Computed values

Formula  Space group  Theory  Lowest Γ-point phonon frequency excluding acoustic modes (imaginary reported as negative) [cm⁻¹]
LiNdSe2  R-3m, #166  DFT-PBEsol  124.1
Ca2SnSiP4  I-4, #82  PET-OMAD-S (machine-learned potential)  52.44
In4Al3P6Sb  R3m  PET-OMat-S (machine-learned potential)  31.16
BaLiPt  P4/nmm, #129  PET-MAD-S 1.6 (machine-learned potential)  52.54